compound & symmetry & theory & cohesive energy by diffusion Monte Carlo [eV per atom] & measured \\
\hline
P4N4F8 & P21/c & diffusion Monte Carlo on cohesion (with LDA's fixed nodes) & 4.38 & - \\
Si$_2$ON$_2$ & No. 36 & diffusion Monte Carlo on cohesion (with LDA's fixed nodes) & 6.26 & - \\
(NH$_4$)$_2$S$_5$ & No. 14 & diffusion Monte Carlo on cohesion (with LDA's fixed nodes) & 3.14 & - \\
Sr(OH)F & P21/m & diffusion Monte Carlo on cohesion (with LDA's fixed nodes) & 4.75 & - \\
YAlO3 & Pnma & diffusion Monte Carlo on cohesion (with LDA's fixed nodes) & 6.93 & - \\
alpha-Li$_3$BN$_2$ & - & diffusion Monte Carlo on cohesion (with LDA's fixed nodes) & 4.40 & - \\
SiAs$_4$Te$_7$ & No. 164 & diffusion Monte Carlo on cohesion (with LDA's fixed nodes) & 2.74 & - \\
BaSr2AlO4F & I4/mcm & diffusion Monte Carlo on cohesion (with LDA's fixed nodes) & 5.64 & - \\
Ca$_2$P$_2$Se$_6$ & No. 14 & diffusion Monte Carlo on cohesion (with LDA's fixed nodes) & 3.63 & - \\
BaY2Si2O7F2 & P-1 & diffusion Monte Carlo on cohesion (with LDA's fixed nodes) & 6.62 & - \\
theta-Al$_2$O$_3$ & - & diffusion Monte Carlo on cohesion (with LDA's fixed nodes) & 6.40 & Al2O3 (phase not stated): cohesive energy = 3076 kJ/mol, or 6.3761 eV per atom (298 K, enthalpy of atomisation at 298.15 K) \\
BaSi6N8 & Imm2 & diffusion Monte Carlo on cohesion (with LDA's fixed nodes) & 5.91 & - \\
brownmillerite Ca$_2$Al$_2$O$_5$ & - & diffusion Monte Carlo on cohesion (with LDA's fixed nodes) & 6.06 & - \\
TeSe & No. 1 & diffusion Monte Carlo on cohesion (with LDA's fixed nodes) & 2.448 & - \\
Mg2TeO5 & Cmcm & diffusion Monte Carlo on cohesion (with LDA's fixed nodes) & 4.39 & - \\
LiSb3O4Cl2 & Amm2 & diffusion Monte Carlo on cohesion (with LDA's fixed nodes) & 3.81 & - \\
X2-Y$_2$SiO$_5$ & - & diffusion Monte Carlo on cohesion (with LDA's fixed nodes) & 7.15 & - \\
B$_8$O & No. 8 & diffusion Monte Carlo on cohesion (with LDA's fixed nodes) & 6.24 & - \\
orthorhombic SiSe$_2$ & No. 72 & diffusion Monte Carlo on cohesion (with LDA's fixed nodes) & 3.80 & SiSe2 (phase not stated): cohesive energy = 3.61 eV per atom (heats of formation) \\
Mg$_3$P$_2$ & No. 164 & diffusion Monte Carlo on cohesion (with LDA's fixed nodes) & 3.06 & - \\
Y$_2$S$_3$ & No. 167 & diffusion Monte Carlo on cohesion (with LDA's fixed nodes) & 5.91 & Y2S3 (P21/m): cohesive energy = 5.91 eV per atom (heats of formation) \\
CaMgF$_4$ & No. 15 & diffusion Monte Carlo on cohesion (with LDA's fixed nodes) & 5.14 & - \\
glaserite-type K3Na(SeO4)2 & P-3m1 & diffusion Monte Carlo on cohesion (with LDA's fixed nodes) & 3.78 & - \\
Ba3ScB9O18 & P63/m & diffusion Monte Carlo on cohesion (with LDA's fixed nodes) & 6.65 & - \\